Calculated properties

ordered In0.6Al0.4As (C2/m), Vac(As)^× (site 1 of 3), 30-atom supercell
functional: BEEF-vdW
electronic DOS in a window of about ±0.4 eV centered on the Fermi energy: 0.361 states/eV per atom

Ba2HgSb2 (Cmc21), (100) surface, 9.7 Å film
functional: vdW-DF-cx
VBM depth below vacuum: 3.35 eV

karrooite (magnesium dititanate), Ir(Mg), 1 in every 6 substituted
functional: DFT-r2SCAN
largest single-site spin moment (m_max): 0.079 μB

Pb8Se3Te5 (P2/m), neutral Pb vacancy (site 3 of 5), 32-atom cell, from the pure elements
functional: DFT-HSE06
remark: doubtful: it includes the strain energy of another functional's geometry
E_form: 2.27 eV

chalcopyrite ZnSnAs2 (I-42d), Ta substituting for Zn, 25% Ta
functional: DFT-r2SCAN
a: 5.928 angstrom
unit cell dimension c: 11.91 angstrom
avg. dopant–NN distance (4 neighbors): 2.474 angstrom
relative variation of the volume per atom: 3.382 %

As2Sb2Se3 (C2/m)
functional: r2SCAN+rVV10
volume per atom: 25.5 Å³/atom

L12 VCo3
functional: DFT-PBEsol
electronic DOS in a window of about ±0.4 eV centered on the Fermi energy: 1.014 states/eV per atom

InGeTe3 (P-31m), 2D sheet, 1-layer slab
functional: HSE06+D3(BJ)
conduction band minimum below the vacuum level: 4.11 eV